Compound & Space group & Functional & V_d \\
\hline
SrPd2F8 & C2/m & r2SCAN shifted to the HSE06 gap & 6.7 \\
C12H13N3 & P-1, No. 2 & r2SCAN+rVV10 shifted to the HSE06 gap & 11 \\
C11H8Br2 & P2_1, No. 4 & r2SCAN+rVV10 shifted to the HSE06 gap & 8.1 \\
Cl2 Li1 & P-1, No. 2 & r2SCAN+rVV10 shifted to the HSE06 gap & 21 \\
C16H13Cl2P & P-1 & r2SCAN+rVV10 shifted to the HSE06 gap & 8.0 \\
Li2AgSiF8 & Cmmm & r2SCAN shifted to the HSE06 gap & 5.8 \\
C11H17N5S2 & P-1, No. 2 & r2SCAN+rVV10 shifted to the HSE06 gap & 8.8 \\
C11H10ClNO3 & P21 & r2SCAN+rVV10 shifted to the HSE06 gap & 12 \\
C13H10O4 & P-1, No. 2 & r2SCAN+rVV10 shifted to the HSE06 gap & 5.7 \\
C15H12BrNO2S & P-1, No. 2 & r2SCAN+rVV10 shifted to the HSE06 gap & 6.4 \\
C19H16FN3O & P-1, No. 2 & r2SCAN+rVV10 shifted to the HSE06 gap & 9.9 \\
C16H18N4O4 & P-1, No. 2 & r2SCAN+rVV10 shifted to the HSE06 gap & 15 \\
C16H18N2 & P-1 & r2SCAN+rVV10 shifted to the HSE06 gap & 3.9 \\
C13H13FN2O3 & P-1, No. 2 & r2SCAN+rVV10 shifted to the HSE06 gap & 9.3 \\
Br2 Cs1 F1 & P4/mmm, No. 123 & r2SCAN+rVV10 shifted to the HSE06 gap & 14 \\
C24H20CdN10O6 & P-1, No. 2 & r2SCAN+rVV10 shifted to the HSE06 gap & 7.1 \\
C7H9ClN4O2 & P-1, No. 2 & r2SCAN+rVV10 shifted to the HSE06 gap & 7.9 \\
CsSnICl2 & P21/m & r2SCAN+rVV10 shifted to the HSE06 gap & 7.3 \\
C5H9N2NaO6 & P-1, No. 2 & r2SCAN+rVV10 shifted to the HSE06 gap & 7.2 \\
Cu1 Gd1 K1 O3 & C2/m, No. 12 & r2SCAN shifted to the HSE06 gap & 12 \\
C11H14ClN3O3S & P-1, No. 2 & r2SCAN+rVV10 shifted to the HSE06 gap & 5.5 \\
C15H9N & Fdd2, No. 43 & r2SCAN+rVV10 shifted to the HSE06 gap & 7.7 \\
C32H30S2 & P-1, No. 2 & r2SCAN+rVV10 shifted to the HSE06 gap & 5.1 \\
C14H8N2O6U & P-1, No. 2 & r2SCAN+rVV10 shifted to the HSE06 gap & 9.5 \\